DFT results

r²SCAN on HSE06 geometries run on c-BN, interstitial H, charge 0, spin 1/2, about C3v symmetry, nucleus: B with 4 N at 1.52 to 1.57 Å, 3.04 Å from the atom with the most spin, mean of 3 alike (remark: in a test radical the isotropic part was over 25% off the all-electron value) finished: a_iso(¹¹B) = -4.31 MHz, dipolar hyperfine coupling T of ¹¹B (A∥ = a_iso + 2T) = 1.03 MHz